GFN1-xTB (tight binding) run on B₃P₂N [Cmc2₁] finished: average volume per atom = 9.6 Å3/atom
PET-OMat-S (machine-learned potential) run on GaZnPS [R3m], As_S defect, sublattice concentration 1/7 finished: ΔE_sub = 1.74 eV